We ran HSE06 ΔSCF on r²SCAN+rVV10 geometries on a C atom (bonded to 3 H and C; one of 3 alike) of intact adsorbed (2,4-dimethylpentadienyl)(ethylcyclopentadienyl)ruthenium on dried a-SiO2 with strained, exposed Si atoms and 1.4 free OH groups per nm² (adsorbate coverage of 0.69 per nm²) (remark: not checked against measurements; one small patch, and a learned potential made the glass; the surface is metastable, as it has a lower form) and found that its core-level C 1s binding-energy shift (relative to C bonded to 3 H and C in gaseous Ru(EtCp)(dmpd), 1.51 Å from its heavy neighbour) is 1.07 eV.

We ran r²SCAN ΔSCF on r²SCAN+rVV10 geometries on a C atom (bonded to H and 2 C, and to 2 Ir of the surface; C-C 1.45 to 1.48 Å, C-surface Ir 2.14 to 2.34 Å) of intact adsorbed CoCp2 on bare (111)-oriented iridium surface (adsorbate coverage of 0.98 per nm²) (remark: not checked against measurements; partly dissociated, with a bond stretched by over 18%) and found that its carbon 1s core-electron binding energy shift (ΔCEBE) from C bonded to 4 H in gaseous CH4, after addition of the work function of the surface without adsorbate is -0.53 eV, its C 1s BE shift due to initial-state effects, relative to C with bonds to 4 H in CH4 vapor, with the adsorbate-free surface's WF added is 3.94 eV and its relaxation contribution to the C 1s chemical shift relative to C bonded to 4 H in the free CH4 molecule, after addition of the adsorbate-free substrate's work function is -4.47 eV.

We ran r²SCAN ΔSCF on r²SCAN+rVV10 geometries on a C atom (in C6H18N3Ti; bonded to 3 H and N; one of 6 alike) of the adsorbed product of the step Si-H* + Ti(NMe2)4 → Si-Ti(NMe2)3* + HNMe2 on Si(100)-(2×1), with one H on each dimer atom (coverage 0.85 per nm²) (remark: not checked against measurements; the product may have lower forms) and found that its C 1s core-level shift with respect to C bound to 3 H and N in gaseous Ti(NMe2)4 is 0.06 eV, its initial-state part of the C 1s shift (relative to C bonded to 3 H and N in gaseous Ti(NMe2)4) is 1.08 eV and its final-state (screening) part of the C 1s shift (relative to C bonded to 3 H and N in gaseous Ti(NMe2)4) is -1.02 eV.

We ran HSE06 ΔSCF on r²SCAN+rVV10 geometries on a C atom (in C4H8O; bonded to 3 H and C) of reacted butanal (inserted into a surface Si-N bond) on Si3N4 (amorphous, 4.3 NH2 + 4.3 NH per nm²) (adsorbate coverage of 0.86 per nm²) (remark: not checked against measurements; one small patch, and a learned potential made the glass; the surface is metastable, as it has a lower form; other products may be lower) and found that its core-level C 1s binding-energy shift (relative to C bonded to 3 H and C in gaseous butanal) is -1.23 eV.

We ran r²SCAN ΔSCF on r²SCAN+rVV10 geometries on a C atom (in C8H25N4Sn; bonded to 3 H and N; one of 8 alike) of reacted Sn(NMe2)4 (turned into C8H25N4Sn (with H from the slab, on Hf and O)) on OH-terminated amorphous HfO2 (6.7 OH nm⁻²) (adsorbate coverage of 0.84 per nm²) (remark: not checked against measurements; one small patch, and a learned potential made the glass; other products may be lower) and found that its shift in C 1s binding energy from that of C bonded to 3 H and N in tetrakis(dimethylamido)tin(IV) vapour is -0.58 eV, its initial-state contribution to the C 1s core-level shift relative to C bonded to 3 H and N in gas-phase Sn(NMe2)4 is 0.25 eV and its final-state (screening) part of the C 1s shift (relative to C bonded to 3 H and N in gaseous Sn(NMe2)4) is -0.83 eV.

We ran PBEsol ΔSCF on r²SCAN+rVV10 geometries on a C atom (bonded to 2 C and N, and to Ru of the surface; C-C 1.42 to 1.44 Å, C-N 1.42 Å, C-surface Ru 2.35 Å) of intact adsorbed benzotriazole on bare (0001)-oriented ruthenium surface (adsorbate coverage of 0.99 per nm²) (remark: not checked against measurements) and found that its core-level C 1s binding-energy shift (relative to C bonded to N and 2 C in gaseous benzotriazole, 1.36, 1.39 and 1.41 Å from its heavy neighbours, after adding the adsorbate-free surface's work function) is -1.05 eV.

When a C atom (bonded to 2 H, N and C; one of 2 alike) of intact adsorbed HNEt2 on bare CoSi2(111), ending in a Si-Co-Si trilayer (coverage 0.91 per nm²) is calculated with RPBE ΔSCF on r²SCAN+rVV10 geometries (remark: not checked against measurements), the core-level C 1s binding-energy shift (relative to C bonded to 2 H, N and C in gaseous HNEt2, after adding the adsorbate-free surface's work function) is -0.16 eV.

When a C atom (in C4H10AlO; bonded to 3 H and Al) of reacted AlMe2(OiPr) (split into C4H10AlO (on Mo) and CH3 (on Mo)) on bare (110)-oriented molybdenum surface (adsorbate coverage of 0.89 per nm²) is calculated with PBEsol ΔSCF on r²SCAN+rVV10 geometries (remark: not checked against measurements; other products may be lower; the hole is probably overscreened in this small cell; a charge-transfer final state, so the main line may lie higher), the ΔEB(C 1s) relative to C bonded to 3 H and Al in AlMe2(OiPr)(g), after adding the adsorbate-free surface's work function Φ is -1.13 eV.

When a C atom (bonded to 3 H and C; 2.7 Å above the adsorbate-free surface's top heavy atom) of intact adsorbed AlEt3 on bare C54-phase TiSi2(001) (adsorbate coverage of 0.64 per nm²) is calculated with RPBE ΔSCF on r²SCAN+rVV10 geometries (remark: not checked against measurements; the thin slab distorts; the surface is metastable, as it has a lower form), the core-level C 1s binding-energy shift (relative to C bonded to 3 H and C in gaseous AlEt3, after adding the adsorbate-free surface's work function) is -1.69 eV.

When a C atom (in CH3; bonded to 3 H, and to Al of the surface) of reacted ZnMe2 (split into CH3Zn (on O) and CH3 (on Al)) on bare alpha-Al2O3 (0001) (adsorbate coverage of 0.73 per nm²) is calculated with PBEsol ΔSCF on r²SCAN+rVV10 geometries (remark: not checked against measurements; other products may be lower), the core-level C 1s binding-energy shift (relative to C bonded to 3 H and Zn in gaseous ZnMe2) is -2.09 eV.

We ran RPBE ΔSCF on r²SCAN+rVV10 geometries on a C atom (bonded to 3 H and N; one of 2 alike) of intact adsorbed 1,3-dimethylimidazol-2-ylidene on bare (111)-oriented copper surface (adsorbate coverage of 1.14 per nm²) (remark: not checked against measurements; the hole is probably overscreened in this small cell) and found that its core-level C 1s binding-energy shift (relative to C bonded to 3 H and N in gaseous IMe, after adding the adsorbate-free surface's work function) is -0.85 eV.